DFT results

1. bcc Mo Σ3 (111)[11̄0] symmetric tilt grain boundary containing Ta solute, areal solute density 1/0.69 nm⁻²: DFT-r2SCAN (remark: this method missed its lab check) segregation energy from a substitutional site in bulk Mo (negative if bound) (most stable site) 0.02 eV